Computed values

With LDA+U, we obtain for YCu₂As₂ (No. 164) a near-Fermi-level density of states (DOS, window half-width ≈ 0.2 eV) of 0.428 states/eV per atom.
Calculations on hcp Al (No. 194) (uniaxial [0001] strain of +1.6%, laterally clamped) with r²SCAN+D3(BJ) yield a near-Fermi-level density of states (DOS, window half-width ≈ 0.2 eV) of 0.385 states/eV per atom and an average band velocity magnitude at EF of 15.14 10⁵ m/s.
Calculations on BaGaSiF (P4/nmm) (on the lattice of BaAlSiF) with DFT (r2SCAN) (remark: doubtful) yield a near-Fermi-level density of states (DOS, window half-width ≈ 0.2 eV) of 0.111 states/eV per atom.
With r²SCAN+rVV10, we obtain for Pt2S2SeTe (Cm) a near-Fermi-level density of states (DOS, window half-width ≈ 0.2 eV) of 0.186 states/eV per atom.
Calculations on Ti₂VSSe₅ (No. 156) (shear strain of +3% between the [112̄0] and [11̄00] directions) with OFR2 yield a near-Fermi-level density of states (DOS, window half-width ≈ 0.2 eV) of 0.353 states/eV per atom, a spin polarization ratio near the Fermi energy of 39.37 % and a max. atomic spin moment ms of 1.237 Bohr magnetons.
Calculations on Lu₃O (No. 182) with DFT (PBEsol) yield a near-Fermi-level density of states (DOS, window half-width ≈ 0.2 eV) of 1.050 states/eV per atom, a GH of 48.64 GPa, a Hill Young's modulus EH of 121.1 GPa, a C11 of 142.3 GPa, a C12 of 52.10 GPa and a C13 of 44.51 GPa.
Calculations on Nb₂MnFeIr₂Al₂ (No. 115) (under biaxial strain of +1.5% in the (001) plane, other dimensions fixed) with PBEsol+SOC yield a near-Fermi-level density of states (DOS, window half-width ≈ 0.2 eV) of 0.280 states/eV per atom, a max. atomic spin moment ms of 1.276 Bohr magnetons and a largest absolute orbital contribution to an atom's magnetic moment of 0.015 Bohr magnetons.
Calculations on La₂Sc₄Sb₂S (No. 8) with BEEF-vdW yield a near-Fermi-level density of states (DOS, window half-width ≈ 0.2 eV) of 1.072 states/eV per atom.
With vdW-DF2, we obtain for Sc₂FeZn₄Ge₂ (No. 139) (in the unit cell of Sc₂FeAl₄Ge₂) a near-Fermi-level density of states (DOS, window half-width ≈ 0.2 eV) of 0.464 states/eV per atom, a spin polarization ratio near the Fermi energy of -21.81 % and a max. atomic spin moment ms of 2.274 Bohr magnetons.
Calculations on Nb₄W₂CoNi (No. 166) ((0001) biaxial strain, ε = +1%) with DFT (r2SCAN) yield a near-Fermi-level density of states (DOS, window half-width ≈ 0.2 eV) of 0.828 states/eV per atom, a spin polarization ratio near the Fermi energy of 2.43 %, a max. atomic spin moment ms of 1.654 Bohr magnetons, a strain energy per atom of 2.169 meV/atom and a mean biaxial stress (tension positive) of 2.667 GPa.
With DFT (PBEsol), we obtain for Ti₂Sb (No. 194) a near-Fermi-level density of states (DOS, window half-width ≈ 0.2 eV) of 1.283 states/eV per atom.
Calculations on MnMo₇ (No. 123) (under biaxial strain of +1.6% in the (100) plane, other dimensions fixed) with DFT (r2SCAN) yield a near-Fermi-level density of states (DOS, window half-width ≈ 0.2 eV) of 0.649 states/eV per atom, a spin polarization ratio near the Fermi energy of 20.35 % and a max. atomic spin moment ms of 3.080 Bohr magnetons.